First-principles data

DFT-LDA gives tungsten triselenide (WSe<sub>3</sub>) [Pm-3m] a second-order elastic constant C<sub>44</sub> of 15.59 GPa, a Poisson's ratio ν<sub>H</sub> in the Hill approximation of 0.335, a polycrystalline P-wave velocity of 4.659 km s⁻¹, an isotropic aggregate V<sub>S</sub> of 2.320 km s⁻¹ and an elastic-constant Debye temperature T<sub>D</sub> of 253.8 K.
PET-OMAD-S (machine-learned potential) gives In<sub>5</sub>P<sub>2</sub>As<sub>2</sub>Sb [R3m] a second-order elastic constant C<sub>44</sub> of 22.96 GPa.
GFN1-xTB (tight binding) predicts that GeSi3 [P3m1] has a second-order elastic constant C<sub>44</sub> of 31.94 GPa, a Poisson's ratio ν<sub>H</sub> in the Hill approximation of 0.283, a H<sub>V</sub> (empirical estimate) of 6.202 GPa, a polycrystalline P-wave velocity of 6.854 km s⁻¹, an isotropic aggregate V<sub>S</sub> of 3.772 km s⁻¹ and an elastic-constant Debye temperature T<sub>D</sub> of 442.9 K.
MACE-MPA-0 (machine-learned potential) predicts that Sn<sub>4</sub>ZnTe<sub>5</sub> [I4/mmm] has a second-order elastic constant C<sub>44</sub> of 11.24 GPa, a Poisson's ratio ν<sub>H</sub> in the Hill approximation of 0.281, a polycrystalline P-wave velocity of 3.131 km s⁻¹, an isotropic aggregate V<sub>S</sub> of 1.729 km s⁻¹ and an elastic-constant Debye temperature T<sub>D</sub> of 182.3 K.
PET-OMAD-S (machine-learned potential) predicts that HgSiSb2 [R3m] has a second-order elastic constant C<sub>44</sub> of 16.67 GPa.
MACE-MPA-0 (machine-learned potential) predicts that CuAl<sub>4</sub> [R-3m] has a second-order elastic constant C<sub>44</sub> of 31.61 GPa.
PET-OMAD-S (machine-learned potential) gives TiMoN<sub>2</sub> [R-3m] a second-order elastic constant C<sub>44</sub> of 182.5 GPa, a Poisson's ratio ν<sub>H</sub> in the Hill approximation of 0.324, a polycrystalline P-wave velocity of 7.789 km s⁻¹, an isotropic aggregate V<sub>S</sub> of 3.971 km s⁻¹ and an elastic-constant Debye temperature T<sub>D</sub> of 624.2 K.
PET-MAD-S 1.6 (machine-learned potential) predicts that RuMoN<sub>2</sub> [R-3m] has a second-order elastic constant C<sub>44</sub> of 131.4 GPa, a Poisson's ratio ν<sub>H</sub> in the Hill approximation of 0.340, a polycrystalline P-wave velocity of 6.631 km s⁻¹, an isotropic aggregate V<sub>S</sub> of 3.265 km s⁻¹ and an elastic-constant Debye temperature T<sub>D</sub> of 509.5 K.
rev-vdW-DF2 gives Mo<sub>4</sub>S<sub>2</sub>SeTe<sub>5</sub> [P3m1] (remark: doubtful) a second-order elastic constant C<sub>44</sub> of 13.78 GPa and a Poisson's ratio ν<sub>H</sub> in the Hill approximation of 0.236.
MACE-MPA-0 (machine-learned potential) gives YPtSn<sub>2</sub> [P4/mmm] a second-order elastic constant C<sub>44</sub> of 39.56 GPa, a Poisson's ratio ν<sub>H</sub> in the Hill approximation of 0.350, a polycrystalline P-wave velocity of 3.595 km s⁻¹, an isotropic aggregate V<sub>S</sub> of 1.729 km s⁻¹ and an elastic-constant Debye temperature T<sub>D</sub> of 205.7 K.
GFN1-xTB (tight binding) gives Bi6Te5Se [P3m1] a second-order elastic constant C<sub>44</sub> of 50.83 GPa.
DFT (PBE) predicts that Cu [Fm-3m] has a second-order elastic constant C<sub>44</sub> of 77.41 GPa, a Poisson's ratio ν<sub>H</sub> in the Hill approximation of 0.340, a polycrystalline P-wave velocity of 4.848 km s⁻¹, an isotropic aggregate V<sub>S</sub> of 2.385 km s⁻¹ and an elastic-constant Debye temperature T<sub>D</sub> of 347.8 K. In the lab, it shows a C44 of 75 GPa (cubic, single crystal, 298 K), a Poisson's ratio of 0.36 (commercially pure), a longitudinal speed of sound of 5.01 km/s (298 K), a transverse speed of sound of 2.26 km/s (293 K, isotropic solid) and a Debye temperature of 320 K (approximate, rounded value).
SevenNet-0 (machine-learned potential) predicts that CaMnS<sub>2</sub> [R3m] (remark: not the ground state) has a second-order elastic constant C<sub>44</sub> of 9.92 GPa, a Poisson's ratio ν<sub>H</sub> in the Hill approximation of 0.372, a polycrystalline P-wave velocity of 4.898 km s⁻¹, an isotropic aggregate V<sub>S</sub> of 2.208 km s⁻¹ and an elastic-constant Debye temperature T<sub>D</sub> of 248.4 K.
MACE-MPA-0 (machine-learned potential) gives Hf<sub>2</sub>V<sub>2</sub>N<sub>3</sub> [R3m] a second-order elastic constant C<sub>44</sub> of 75.30 GPa, a Poisson's ratio ν<sub>H</sub> in the Hill approximation of 0.317, a polycrystalline P-wave velocity of 5.831 km s⁻¹, an isotropic aggregate V<sub>S</sub> of 3.016 km s⁻¹ and an elastic-constant Debye temperature T<sub>D</sub> of 447.7 K.
PET-OMat-S (machine-learned potential) predicts that Mn<sub>2</sub>STe [P3m1] (remark: not the ground state) has a second-order elastic constant C<sub>44</sub> of 6.44 GPa, a Poisson's ratio ν<sub>H</sub> in the Hill approximation of 0.365, a polycrystalline P-wave velocity of 3.315 km s⁻¹, an isotropic aggregate V<sub>S</sub> of 1.528 km s⁻¹ and an elastic-constant Debye temperature T<sub>D</sub> of 171.6 K.
PET-OMAD-S (machine-learned potential) predicts that ScH<sub>2</sub>Cl [P6/mmm] has a second-order elastic constant C<sub>44</sub> of 5.74 GPa and a Poisson's ratio ν<sub>H</sub> in the Hill approximation of 0.321.
MACE-MPA-0+D3(BJ) (machine-learned potential) gives Sr<sub>6</sub>PbSnO<sub>2</sub> [P4/mmm] a second-order elastic constant C<sub>44</sub> of 42.57 GPa, a Poisson's ratio ν<sub>H</sub> in the Hill approximation of 0.186, a polycrystalline P-wave velocity of 4.270 km s⁻¹, an isotropic aggregate V<sub>S</sub> of 2.651 km s⁻¹ and an elastic-constant Debye temperature T<sub>D</sub> of 291.1 K.
PET-OMAD-S (machine-learned potential) predicts that AlCN2 [P63/mmc] has a second-order elastic constant C<sub>44</sub> of 153.0 GPa.
PET-MAD-S 1.6 (machine-learned potential) gives ScTiH<sub>4</sub> [R-3m] a second-order elastic constant C<sub>44</sub> of 57.97 GPa.
MACE-MPA-0 (machine-learned potential) gives Ga5PAs4 [I-4] a second-order elastic constant C<sub>44</sub> of 48.97 GPa.
MACE-MPA-0 (machine-learned potential) gives Ti4Al3C6 [P63/mmc] a second-order elastic constant C<sub>44</sub> of 143.1 GPa, a Poisson's ratio ν<sub>H</sub> in the Hill approximation of 0.245, a polycrystalline P-wave velocity of 10.04 km s⁻¹, an isotropic aggregate V<sub>S</sub> of 5.837 km s⁻¹ and an elastic-constant Debye temperature T<sub>D</sub> of 873.4 K.
DFT-LDA gives Ga<sub>3</sub>P<sub>2</sub>Sb [P3m1] a second-order elastic constant C<sub>44</sub> of 39.42 GPa, a Poisson's ratio ν<sub>H</sub> in the Hill approximation of 0.260, a H<sub>V</sub> (empirical estimate) of 6.352 GPa, a polycrystalline P-wave velocity of 5.154 km s⁻¹, an isotropic aggregate V<sub>S</sub> of 2.936 km s⁻¹ and an elastic-constant Debye temperature T<sub>D</sub> of 345.3 K.
PET-MAD-S 1.6 (machine-learned potential) gives TaNbC<sub>2</sub> [P-6] a second-order elastic constant C<sub>44</sub> of 143.9 GPa.
EAM (force field) gives CoNiCu<sub>2</sub> [P3m1] a second-order elastic constant C<sub>44</sub> of 45.16 GPa.